Computed values

According to optB88-vdW//r2SCAN+rVV10, the reaction Hf(NMe2)4 → C8H23HfN4* + H* (by C-H scission; Hf(NMe2)4 = tetrakis(dimethylamido)hafnium) at a full inhibitor layer of 3-hexyne (bound by hexyne → C6H9* + ½ H2; 2.7 per nm²), less one molecule per cell, on bare Cu(111) (1.48 nm² cell) (remark: not checked against measurements; the inhibitors move aside, over an unknown barrier) has a reaction energy (from the separated reactants to the adsorbed products) of -0.12 eV.
According to rev-vdW-DF2//r2SCAN+rVV10, the reaction OH* + phenol → OPh* + H2O on methylated amorphous SiO2 as a model for SiOCH, with 2.8 Si–CH3 nm⁻² and 1.4 OH nm⁻² (1.45 nm² of surface per supercell) (remark: not checked against measurements; one patch of a glass that a learned potential made; the slab may have a lower form) has a reaction energy (from the separated reactants to the adsorbed products) of -0.50 eV, a reaction energy (from the separated reactants to the separated products) of -0.23 eV and a desorption energy of the gaseous product of 0.27 eV.
According to optB88-vdW//rev-vdW-DF2, the step from cyclo[CCH2CH2CHCCHCH2CH]* and O* (initial state) to cyclo[CCCH2CH2CCHCH2CH]* and OH* (final state) on the Ir(111) facet (remark: not checked against measurements) has a reaction energy (each species adsorbed separately) of 0.01 eV.
At the RPBE//rev-vdW-DF2 level, the decomposition of surface-bound CHCHC(O)CHCHC to surface-bound CCHCHC(O)CHC and hydrogen adatom on Mo(110) (remark: not checked against measurements) shows a reaction energy (each species adsorbed separately) of -0.19 eV.
According to RPBE//rev-vdW-DF2, splitting of RhCl(CO)2* into RhCl(CO)* + CO* on the mixed aluminum/rhodium-terminated RhAl(110) surface (remark: this method puts whole depositions too far uphill) has a reaction energy (each species adsorbed separately) of -0.82 eV.
According to rev-vdW-DF2, the reaction Ti(N(CH3)2)2(CH3)Cl* → Ti(N(CH3)2)2Cl* + CH3* on Al-terminated γ-TiAl(110) (remark: this method puts whole depositions too far uphill) has a reaction energy (each species adsorbed separately) of 0.03 eV.
At the optB88-vdW//rev-vdW-DF2 level, the reaction Ru(Me-amd)* → Ru* + Me-amd* on Ru(0001) (Me-amd: N,N'-dimethylacetamidinate) (remark: this method puts whole depositions too far uphill) shows a reaction energy (each species adsorbed separately) of -0.20 eV.
At the rev-vdW-DF2 level, dissociation of adsorbed SiClF into adsorbed SiCl and an adsorbed F atom on Si-terminated IrSi(011) (axes b < a < c) (remark: not checked against measurements) shows a reaction energy (each species adsorbed separately) of 0.06 eV.